Computed values

| formula | case | theory | remark | result |
|---|---|---|---|---|
| interstitial H near the interface of Si3N4 on the polar faces of Al0.25Ga0.75N | 5.7 Å into the amorphous Si3N4 from interface 2, the N face, (000-1), of Al0.25Ga0.75N against Si3N4, bonded to 1 N at charge +1, bonded to 1 Si at charge -1 | TASK | one site in one model; one charge is only metastable; its rebonding leaves an atom further out short of a bond; the defect moves or rebonds away from this site; the H stays a proton, with its electrons on the stack's own atoms; its depth differs with its charge; the same calculation in HSE06 missed its lab check | transition level above valence band of Al0.25Ga0.75N (0/-1) 0.22 eV |
| Ga on Si's site near the interface of SiO2 on the polar faces of Al0.25Ga0.75N | 1.2 Å into the amorphous SiO2 from interface 2, the N face, (000-1), of Al0.25Ga0.75N against SiO2, at a site bonded to 1 N + 3 O | HSE06 | one site in one model; a metastable level; this method missed its lab check | transition level above valence band of Al0.25Ga0.75N (0/-1) 0.72 eV; transition level below conduction band of Al0.25Ga0.75N (0/-1) 3.00 eV; transition level above valence band of amorphous SiO2 (0/-1) 1.58 eV; transition level below conduction band of amorphous SiO2 (0/-1) 5.89 eV |
| a Ga vacancy near the interface of pseudomorphic Al0.25Ga0.75N on GaN(0001) | 6.2 Å into the GaN from interface 1, the Ga face, (0001), of GaN against Al0.25Ga0.75N, at a site bonded to 4 N | HSE06 | one site in one model; this method missed its lab check | transition level above valence band of Al0.25Ga0.75N (-1/-2) 2.09 eV; transition level below conduction band of Al0.25Ga0.75N (-1/-2) 1.63 eV; transition level above valence band of GaN (-2/-3) 2.23 eV; transition level below conduction band of GaN (-2/-3) 0.98 eV; transition level above valence band of Al0.25Ga0.75N (-2/-3) 2.50 eV; transition level below conduction band of Al0.25Ga0.75N (-2/-3) 1.22 eV |
| interstitial hydrogen close to the interface between Al$_{2}$O$_{3}$ and Al$_{0.25}$Ga$_{0.75}$N(0001) | 4.6 Å inside the amorphous Al$_{2}$O$_{3}$ from interface 2, where it meets the N face (000$\bar{1}$) of Al$_{0.25}$Ga$_{0.75}$N, charge +1 geometry bonded to 1 O, charge -1 geometry bonded to 1 Al | r²SCAN | one site in one model; one charge is only metastable; its depth differs with its charge; the same calculation in HSE06 missed its lab check | transition level above valence band of Al0.25Ga0.75N (+1/0) 4.10 eV |